the 180° domain wall on (11-20) in wurtzite GaN (the armchair inversion boundary, at -2% biaxial strain across the polar axis) was studied in HSE06 on r²SCAN+rVV10 geometries (remark: not checked against measurements; small changes of the gap are unreliable), where its computed VBM–CBM gap (of a single domain, on the supercell's k-mesh) equals 3.31 eV, its computed VBM–CBM gap (with the walls, on the supercell's k-mesh) equals 3.41 eV, its valence band maximum referenced to the monodomain VBM equals -0.03 eV and its conduction band offset relative to a single domain equals 0.07 eV.
Within HSE06 on r²SCAN+rVV10 geometries, wurtzite GaN with Sc on 33.3% of the cation sites ((0001) film at +3% biaxial strain, one quasi-random Ga32Sc16N48 cell, uniform polarization reversal through the layered hexagonal structure) is found to have a computed VBM–CBM gap (at the transition state) of 2.96 eV.
Within r²SCAN+rVV10, Zn-Zr co-doped wurtzite AlN with 8.33% Zn and 8.33% Zr on the cation sites ((0001) film, equibiaxial strain +1%, one SQS realization, cell contents Al40Zn4Zr4N48) (remark: the same calculation in HSE06 missed its lab check) is found to have a computed VBM–CBM gap (counting any defect levels) of 2.67 eV.
a van der Waals stack of 3 WS2 monolayers arranged as AbA CaC AcA (sites labeled bottom to top, uppercase for anions and lowercase for cations) was studied in HSE06 on r²SCAN+rVV10 geometries (remark: not checked against measurements), where its computed VBM–CBM gap equals 1.79 eV.
Within LDA, NaCl-type Al0.75Sc0.25N with Ga substituting 50% of the cations (fully relaxed, single Ga24Sc12Al12N48 SQS) (remark: the same calculation in HSE06 missed its lab check) is found to have a computed VBM–CBM gap (counting any defect levels) of 2.06 eV.
wz-AlN with a cation-site Lu concentration of 4.17% (fully relaxed, single Al46Lu2N48 SQS) was studied in HSE06 on r²SCAN+rVV10 geometries (remark: this method missed its lab check), where its computed VBM–CBM gap (counting any defect levels) equals 5.46 eV.
Within HSE06, Ca-Ti co-doped wurtzite AlN with 8.33% Ca and 8.33% Ti on the cation sites (fully relaxed, single Al40Ca4Ti4N48 SQS) (remark: this method missed its lab check) is found to have a computed VBM–CBM gap (counting any defect levels) of 3.05 eV.
Within LDA, Nb/N co-substituted polar orthorhombic ZrO2, Nb at 3.12% of the cation sublattice and N at 1.56% of the anion sublattice (fully relaxed, single Zr31NbO63N SQS) (remark: not checked against measurements) is found to have a computed VBM–CBM gap (counting any defect levels) of 3.19 eV.
Within HSE06, the tetragonal (P42/nmc) phase of ZrO2 doped with Sm on 18.8% of cation sites, with 4.69% of the O sites vacant for charge compensation (fully relaxed, single Zr26Sm6O61 SQS) (remark: not checked against measurements; the tetragonal cell is distorted, and is tetragonal only on average; nearer to cubic than to tetragonal; 4f levels left out) is found to have a computed VBM–CBM gap (counting any defect levels) of 5.37 eV.
wz-Al0.67Sc0.33N with a cation-site La concentration of 16.7% (fully relaxed, single Al24Sc16La8N48 SQS) was studied in PBEsol (remark: the same calculation in HSE06 missed its lab check), where its computed VBM–CBM gap (counting any defect levels) equals 2.10 eV.
Within PBEsol, La/W co-substituted Hf0.5Zr0.5O2 (monoclinic, P21/c) with cation fractions of 12.5% and 6.25%, respectively (fully relaxed, single Hf13Zr13La4W2O64 SQS) (remark: not checked against measurements; the monoclinic phase is strongly distorted) is found to have a computed VBM–CBM gap (counting any defect levels) of 2.78 eV.
Within HSE06 on r²SCAN+rVV10 geometries, polar orthorhombic Hf0.5Zr0.5O2 (space group 29) with cation-site Zn at 3.12% and compensating O vacancies on 1.56% of the O sublattice ((001) film, equibiaxial strain +2%, one SQS realization, cell contents Zr16Hf15ZnO63) (remark: not checked against measurements) is found to have a computed VBM–CBM gap (counting any defect levels) of 5.08 eV.
Mg/O co-substituted wurtzite Al0.67Sc0.33N (8.33% of cation sites Mg, 8.33% of anion sites O) (fully relaxed, single Al28Sc16Mg4N44O4 SQS) was studied in HSE06 on r²SCAN+rVV10 geometries (remark: this method missed its lab check), where its computed VBM–CBM gap (counting any defect levels) equals 4.34 eV.
polar orthorhombic ZrO2 (space group 29) with cation-site La at 6.25% and compensating O vacancies on 1.56% of the O sublattice ((001) film, equibiaxial strain 0%, one SQS realization, cell contents Zr30La2O63) was studied in HSE06 on r²SCAN+rVV10 geometries (remark: not checked against measurements), where its computed VBM–CBM gap (counting any defect levels) equals 4.90 eV.
a coherent rutile TiO2/GeO2 multilayer with periodic (100) stacking (period: 5 + 1 cation planes, stress: zero, space group: P2/m) was studied in PBEsol (remark: not checked against measurements), where its computed VBM–CBM gap equals 1.70 eV.
NaCl-type AlN with In substituting 25% of the cations (fully relaxed, single Al36In12N48 SQS) was studied in r²SCAN+rVV10 (remark: the same calculation in HSE06 missed its lab check), where its computed VBM–CBM gap (counting any defect levels) equals 3.71 eV.
Within PBEsol, GaN in the flat-layer P6_3/mmc-type hexagonal structure (planarity imposed), with Ca on 4.17% and Zr on 4.17% of cation sites (fully relaxed, single Ga44Ca2Zr2N48 SQS) (remark: the same calculation in HSE06 missed its lab check) is found to have a computed VBM–CBM gap (counting any defect levels) of 1.34 eV.
Within HSE06 on r²SCAN+rVV10 geometries, h-BN-like AlN with 8.33% Gd substitution on the cation sublattice, layers constrained to be planar (fully relaxed, single Al44Gd4N48 SQS) (remark: this method missed its lab check; 4f levels left out) is found to have a computed VBM–CBM gap (counting any defect levels) of 3.86 eV.
Within PBEsol, antipolar orthorhombic ZrO2 (Pbca) with 12.5 cat.% La, 6.25 cat.% Ce and charge-compensating oxygen vacancies (3.12% of O sites) (fully relaxed, single Zr26La4Ce2O62 SQS) (remark: not checked against measurements; the antipolar phase is strongly distorted) is found to have a computed VBM–CBM gap (counting any defect levels) of 1.89 eV.
TiO2 in the α-PbO2 structure with 2 Ti replaced by Si in a cell of 8 formula units (one quasi-random cell, stress-free, space group Pc) was studied in HSE06 on r²SCAN+rVV10 geometries (remark: not checked against measurements; the α-PbO2-type cell's phonons weren't tested), where its computed VBM–CBM gap equals 4.00 eV.
an antiparallel bilayer of GaSe-type AlS on H-MoTe2 in AbA BaaB stacking (stacking listed bottom to top, anions in uppercase, layers strained to a common in-plane lattice constant) was studied in HSE06 on r²SCAN+rVV10 geometries (remark: not checked against measurements), where its computed VBM–CBM gap equals 1.24 eV.
Within r²SCAN+rVV10, the (010) 180° DW in polar Pca21-phase ZrO2 (with the tetragonal pattern reversed and the polar layers shifted by half a cell, at +2% biaxial strain across the polar axis) (remark: not checked against measurements) is found to have a computed VBM–CBM gap (of a single domain, on the supercell's k-mesh) of 4.39 eV, a computed VBM–CBM gap (with the walls, on the supercell's k-mesh) of 4.17 eV, a valence band maximum referenced to the monodomain VBM of 0.05 eV and a conduction band offset relative to a single domain of -0.17 eV.
a coherent rutile TiO2/SnO2 multilayer with periodic (110) stacking (period: 2 + 1 cation planes, stress: zero, space group: P2/m) was studied in r²SCAN+rVV10 (remark: not checked against measurements; the rutile cell can't hold a distortion that may lower it), where its computed VBM–CBM gap equals 2.49 eV.
the tetragonal (P42/nmc) phase of Hf0.5Zr0.5O2 doped with Zn on 6.25% of cation sites, with 3.12% of the O sites vacant for charge compensation (fully relaxed, single Hf15Zr15Zn2O62 SQS) was studied in PBEsol (remark: not checked against measurements), where its computed VBM–CBM gap (counting any defect levels) equals 4.00 eV.
Within HSE06, polar orthorhombic HfO2 (space group 29) with cation-site Sm at 12.5% and compensating O vacancies on 3.12% of the O sublattice (fully relaxed, single Hf28Sm4O62 SQS) (remark: not checked against measurements; 4f levels left out) is found to have a computed VBM–CBM gap (counting any defect levels) of 5.38 eV.
h-BN-like ZnO with 41.7% Be substitution on the cation sublattice, layers constrained to be planar (fully relaxed, single Zn28Be20O48 SQS) was studied in r²SCAN+rVV10 (remark: the same calculation in HSE06 missed its lab check), where its computed VBM–CBM gap (counting any defect levels) equals 2.58 eV.
zinc blende GaN doped with Si on 12.5% of cation sites, charge-compensated by cation vacancies on 4.17% of cation sites (fully relaxed, single Ga40Si6N48 SQS) was studied in r2SCAN (remark: the same calculation in HSE06 missed its lab check), where its computed VBM–CBM gap (counting any defect levels) equals 1.58 eV.
polar orthorhombic (Pca21) Hf0.5Zr0.5O2 with Y on 6.25% of the cation sites and compensating vacancies on 1.56% of the O sites ((001) film at -1% biaxial strain, one quasi-random Hf15Zr15Y2O63 cell) was studied in HSE06 on r²SCAN+rVV10 geometries (remark: not checked against measurements), where its computed VBM–CBM gap (counting any defect levels) equals 4.91 eV.
an antiparallel PtSe2 homobilayer with the stacking sequence AbC AcB (anion sites in capitals, lowest plane first, at a biaxial strain of -4%) was studied in rev-vdW-DF2 with spin-orbit coupling (remark: not checked against measurements), where its computed VBM–CBM gap equals 0.44 eV.
Within HSE06 on r²SCAN+rVV10 geometries, layered hexagonal (held flat) AlN with B on 8.33% of the cation sites (clamped to the wurtzite phase's (0001) plane at +3% biaxial strain, one quasi-random Al44B4N48 cell) (remark: this method missed its lab check) is found to have a computed VBM–CBM gap (counting any defect levels) of 4.55 eV.
polar orthorhombic (Pca21) Hf0.25Zr0.75O2 (stress-free, one quasi-random Zr24Hf8O64 cell, uniform polarization reversal with oxygen crossing the cation planes, through Pbcm) was studied in HSE06 on r²SCAN+rVV10 geometries, where its computed VBM–CBM gap (at the transition state) equals 5.59 eV.
silicon-doped tetragonal-phase HfO2 (P42/nmc), doping level 6.25% of cation sites (on a (001) polar-phase template at +2% epitaxial strain, in its own energetically favored orientation, one Hf30Si2O64 quasirandom configuration) was studied in HSE06 on r²SCAN+rVV10 geometries (remark: not checked against measurements; the tetragonal cell is distorted, and is tetragonal only on average), where its computed VBM–CBM gap (counting any defect levels) equals 6.18 eV.